Crystal & Space group & System & Theory & Remark & Result \\
\hline
kesterite-type Cu$_{2}$ZnGeTe$_{4}$ & - & Ca$_{\mathrm{Cu}}$ (site 2 of 2), 1 in 8 & DFT-HSE06 & doubtful & calculated largest energy gap near the Fermi level 0.296 eV \\
Ga$_{3}$Al$_{4}$As$_{7}$ & Imm2, #44 & - & vdW-DF3-opt1 & - & calculated largest energy gap near the Fermi level 1.145 eV; calculated energy separation between the highest filled and lowest empty states 1.145 eV \\